Calculated properties

When a Si$_{\mathrm{Al}}$ center in ordered Ga$_{0.125}$Al$_{0.875}$N (Cm) (an ordered alloy, on the 4b site with 4 N neighbours at a mean 1.89 Å) is calculated with DD-RSH-CAM, the shortest Si–N bond length, q = +1 is 1.77 Å and the displacement of Si from the lattice site in charge state +1 is 0.01 Å.
We ran DFT-PBEsol on NaZn$_{4}$Sb$_{3}$ (P6$_{3}$/mmc) (r2SCAN structure) (remark: its Fermi surface is small, so slight doping could change this greatly; it has a gap, or nearly one, in some functional, so may be no metal) and found that its resistivity–mean free path product for transport along a, constant-λ approximation is 200 ×10⁻¹⁶ Ω m², its product of bulk resistivity and electron mean free path for current along c, with constant mean free path is 1130 ×10⁻¹⁶ Ω m² and its ρ·λ (constant-MFP model, with ρ taken as 3/Tr σ) is 275 ×10⁻¹⁶ Ω m².
We ran ωB97M-V/SMD//B3LYP-D4 on aq. H$_{2}$O$_{2}$ oxidation of GeH$_{2}$(OH)-TeGeH$_{3}$ (Ge-Te bond, GeTe cluster model) (3 further explicit waters, etchant at 1 mol/L, multistep oxidation) (remark: this method missed its lab check) and found that its Gibbs energy of the fourth intermediate relative to the separated reactants (with the bond whole after the oxidant has split, 25 °C) is -140.2 kJ/mol, its Gibbs energy of the fifth transition state relative to the separated reactants (Ge-O forms, Ge-Te breaks and Te-O breaks, 25 °C) is -116.2 kJ/mol and its relative Gibbs energy of the post-reaction complex (25 °C, separated reactants as zero) is -220.2 kJ/mol.
We ran DFT-PBEsol on the fcc Ir(111) / Pd3Si-terminated Fe2P-type Pd2Si(0001) junction (listed from the bottom up, matched at 16:3 surface cells, strained by up to 1.5%, each crystal's close-packed rows turned from the last one's by 21°) (remark: the same calculation in r2SCAN missed its lab check; an idealized interface) and found that its adhesion work of Pd$_{2}$Si atop Ir is 3.45 J/m².
When AlCl3 adsorbate on the (110) face of fluorinated rutile GeO2, 5.6 terminal F/nm² and 5.6 bridging F/nm² (coverage 0.93 per nm², reacted: split into AlFCl2 (with F from the surface, on F) and Cl (on Ge), 1 Al-Cl bond opened) is calculated with rev-vdW-DF2//r2SCAN+rVV10 (remark: not checked against measurements; depends on the slab's thickness; counts from the monomer, though the vapour can be largely dimers; other products may be lower), the reactive chemisorption energy, gas-phase reference (negative = exothermic) is -0.92 eV.
We ran transition-state theory on rev-vdW-DF2//r2SCAN+rVV10 on the reaction EtOH → OEt* + H* (by O-H scission; EtOH = ethanol) on bare W(110) (1.13 nm² cell, gas at 10 Pa) (remark: this method missed its lab check on sticking probabilities) and found that its log10 of the net rate per site in s⁻¹ at 150 °C, ignoring competing reactions is 4.6, its log10 of the net rate per site in s⁻¹ at 250 °C, ignoring competing reactions is 4.5, its log10 of the net rate per site in s⁻¹ at 350 °C, ignoring competing reactions is 4.5 and its log10 of the net rate per site in s⁻¹ at 450 °C, ignoring competing reactions is 4.4.
When oxygen interstitial migration in tantalum nitride (P$\bar{6}$2m) (on the way O takes a site of N and pushes that atom out, at the highest saddle for diffusion in three dimensions, O next to 4 Ta and 2 N, host N displaced off the lattice sites) is calculated with DFT-r2SCAN (remark: rough, from a coarse k-mesh), the relaxation volume is 10.4 Å^3.
We ran r2SCAN on r2SCAN+rVV10 geometries on a C atom (in a molecule with no bond to the surface; bonded to 3 H and C; 1.4 Å below the adsorbate-free surface's top heavy atom) of intact adsorbed acetylacetone (enol) on α-cristobalite SiO$_{2}$ (101) with a trimethylsiloxy grafting density of 2.4 nm⁻² and a surface OH density of 2.4 nm⁻² (coverage 0.61 per nm²) (remark: one of several forms of this termination; at best metastable, as a reacted form is lower) and found that its initial-state Bader charge of C (no core hole) is 0.00 e, its Q$_{Bader}$ of C (final state, incl. core-hole charge) is -1.15 e and its Bader electrons gained by the adsorbate upon core-hole creation (overestimates the charge transfer) is 0.07.
We ran harmonic transition-state theory on RPBE//rev-vdW-DF2 on decomposition of adsorbed Zn(C$_{2}$H$_{5}$)$_{2}$ to adsorbed Zn(C$_{2}$H$_{5}$) and adsorbed C$_{2}$H$_{5}$ on Mo(110) with 14.3 preadsorbed Zn atoms per nm² (1.12 nm² cell) (remark: may be too fast, as any rise to the separated fragments isn't counted) and found that its common logarithm of the reaction probability per molecule striking the surface from the gas at 300 °C is -8.9.
We ran RPBE on rev-vdW-DF2 geometries on one Y atom on free-standing pristine monolayer 1H-NbS2 (remark: not checked against measurements) and found that its energy barrier for passing through the monolayer from the landing site is 4.43 eV.
We ran r2SCAN+rVV10 on pyridine adsorbed on Si(110), with one H on each top Si atom (coverage 0.80 per nm², intact) and found that its distortion energy of the surface on adsorption is 0.01 eV, its adsorbate preparation energy is 0.00 eV, its interaction energy (E$_{int}$) of the distorted fragments, adsorbate and surface is -0.37 eV and its adsorption energy contribution from nonlocal vdW correlation is -0.24 eV.
When the reaction RuO(cymene)* → Ru(cymene)* + O* on Ru(0001) (cymene: p-cymene) is calculated with harmonic transition-state theory on rev-vdW-DF2 (remark: this method missed its lab check on barriers), the decadic logarithm of the forward rate coefficient in s⁻¹ at 200 °C is 11.5, the decadic logarithm of the forward rate coefficient in s⁻¹ at 300 °C is 11.8, the decadic logarithm of the forward rate coefficient in s⁻¹ at 400 °C is 12.0 and the log10 of the backward rate constant in site⁻¹ s⁻¹ at 300 °C and unit coverages is 6.6.